{"compound": "bismuth ruthenium tantalum oxide BiRuTaO7", "space_group": "No. 4", "method": "r2SCAN+rVV10", "formation energy per atom [eV/atom]": -1.80}
{"compound": "sodium manganese oxide Na2Mn3O4", "space_group": "No. 164", "method": "r2SCAN+U", "average volume per atom [Å³/atom]": 13.3}
{"compound": "lithium silver vanadium oxide LiAg2VO4", "space_group": "No. 31", "method": "DFT-r2SCAN", "formation energy per atom [eV/atom]": -1.67}
{"compound": "potassium sodium titanium fluoride KNaTiF6", "space_group": "No. 62", "method": "DFT-r2SCAN", "crystallographic density Dx [g/cm^3]": 2.79, "decomposition energy ΔEd (compound minus competing phases) [meV/atom]": 19, "energy of cohesion [eV/atom]": 4.80}
{"compound": "Fe2PdSn intermetallic", "space_group": "No. 156", "method": "DFT-r2SCAN", "average volume per atom [Å³/atom]": 15.8}
{"compound": "TiSbCO5", "space_group": "P21/c", "method": "r2SCAN+U+rVV10", "formation energy per atom [eV/atom]": -2.06}
{"compound": "K7Mg3Os2Ta2O12F9", "space_group": "No. 129", "method": "DFT-HSE06", "theoretical energy gap [eV]": 1.20}
{"compound": "La6O8(O2)", "space_group": "No. 2", "method": "DFT-r2SCAN", "formation energy per atom [eV/atom]": -3.45}
{"compound": "RhPt3Zn4 intermetallic", "space_group": "No. 123", "method": "DFT-r2SCAN", "average volume per atom [Å³/atom]": 13.8}
{"compound": "beryllium aluminum vanadium oxide Be4Al5V3O16", "space_group": "No. 11", "method": "r2SCAN+U", "crystallographic density Dx [g/cm^3]": 3.97, "decomposition energy ΔEd (compound minus competing phases) [meV/atom]": 7}
{"compound": "NbOF", "space_group": "No. 123", "method": "DFT-r2SCAN", "crystallographic density Dx [g/cm^3]": 4.64, "decomposition energy ΔEd (compound minus competing phases) [meV/atom]": 89, "energy of cohesion [eV/atom]": 6.14, "Fermi-level density of states [per eV per atom]": 0.26}
{"compound": "HfMnZn2 intermetallic", "space_group": "No. 25", "method": "DFT-r2SCAN", "formation energy per atom [eV/atom]": -0.20}
{"compound": "VPt2Al3 intermetallic", "space_group": "No. 51", "method": "DFT-r2SCAN", "formation energy per atom [eV/atom]": -0.78}
{"compound": "NaCu3Zn2Ru2O12", "space_group": "No. 201", "method": "r2SCAN+U", "maximum magnetic moment on an individual atom [μB]": 1.31, "μ0M [T]": 0.00, "energy advantage of parallel spin alignment over the best alternative arrangement [meV per magnetic atom]": -58}
{"compound": "Li3Te2", "space_group": "C2", "method": "DFT-r2SCAN", "theoretical energy gap [eV]": 1.19}
{"compound": "Cu2HgRuSe4", "space_group": "P21", "method": "r2SCAN+rVV10", "average volume per atom [Å³/atom]": 19.5}
{"compound": "V4Mn intermetallic", "space_group": "No. 87", "method": "DFT-r2SCAN", "G-modulus [GPa]": 65, "modulus of elasticity in tension [GPa]": 174}
{"compound": "La2SnO4", "space_group": "C2/c", "method": "r2SCAN+rVV10", "formation energy per atom [eV/atom]": -3.09}
{"compound": "Li15Mn4O(PO4)3P4", "space_group": "P-42m", "method": "DFT-HSE06", "average volume per atom [Å³/atom]": 12.1}
{"compound": "tungsten iron germanide W4Fe2Ge", "space_group": "No. 139", "method": "DFT-r2SCAN", "formation energy per atom [eV/atom]": 0.27}
{"compound": "ordered CuGa0.5Al1.5PSe2", "space_group": "No. 5", "method": "r2SCAN+rVV10", "crystallographic density Dx [g/cm^3]": 4.31, "decomposition energy ΔEd (compound minus competing phases) [meV/atom]": 22, "energy of cohesion [eV/atom]": 4.05}
{"compound": "Ca2Ti", "space_group": "P2/c", "system": "double counting: fixed, bands: r2scan, kelvin: 600", "method": "r2SCAN+DMFT at 600 K with a fixed double counting, paramagnetic", "band gap of the paramagnetic state from DMFT [eV]": 0.0, "largest long-time local moment (z component, paramagnetic DMFT) [μB]": 1.28, "highest DMFT-calculated instantaneous local moment along the quantization axis [μB]": 2.05}
{"compound": "rutile-type IrO2", "system": "plane: (0 0 1), along: 1 0 0", "method": "DFT-r2SCAN", "theoretical shear strength of the (001) planes in the a direction [GPa]": 38.6, "shear strain at peak stress [%]": 35}
{"compound": "manganese iron scandium oxide MnFeSc2O6", "space_group": "No. 157", "method": "r2SCAN+U", "theoretical Eg^dir [eV]": 1.27}
{"compound": "LiCa6Ni3O12", "space_group": "C2", "method": "DFT-r2SCAN", "K0 [GPa]": 122}
{"compound": "ordered Ga0.6Al0.4N", "space_group": "No. 4", "method": "DFT-r2SCAN", "formation energy per atom [eV/atom]": -1.04}
{"compound": "In2SbSe5", "space_group": "No. 6", "method": "r2SCAN+rVV10", "average volume per atom [Å³/atom]": 27.8}
{"compound": "La3CuO5", "space_group": "R3m", "method": "DFT-r2SCAN", "magnetic moment [Bohr magnetons per atom]": 0.00}
{"compound": "iron silicide Fe9Si", "space_group": "No. 166", "system": "(01-15) face", "method": "DFT-r2SCAN", "E_surf [J/m^2]": 2.42}
{"compound": "ZrSi3", "space_group": "Cmcm", "method": "DFT-r2SCAN", "formation energy per atom [eV/atom]": -0.31}
{"compound": "Nb2HgZn2Al2Si2", "space_group": "Cmcm", "method": "DFT-r2SCAN", "crystallographic density Dx [g/cm^3]": 7.15, "decomposition energy ΔEd (compound minus competing phases) [meV/atom]": 60, "energy of cohesion [eV/atom]": 3.94, "Fermi-level density of states [per eV per atom]": 0.23}
{"compound": "lanthanum aluminum zirconium oxide LaAlZrO5", "space_group": "No. 62", "method": "the learned potential PET-MAD, at its own relaxed structure and not DFT's", "equilibrium volume predicted by a machine-learned interatomic potential [Å³/atom]": 12.91, "formation energy from a machine learning potential at its own optimized geometries [eV/atom]": -3.550, "formation energy with respect to competing phases, with relaxations and energies from the same ML interatomic potential [meV/atom]": 125}